La<sub>5</sub>ZnPb<sub>3</sub> in P6<sub>3</sub>/mcm, No. 193; r²SCAN; occupation n_6s per Pb atom: 1.5; mean energy of the filled lead 6s states measured from the Fermi level: -8.25 eV; occupation n_6p per Pb atom: 2.9; mean energy of the filled lead 6p states measured from the Fermi level: -1.45 eV
Sr<sub>2</sub>AlSi in Amm2, No. 38; r²SCAN; volume per atom: 30.6 Å^3/atom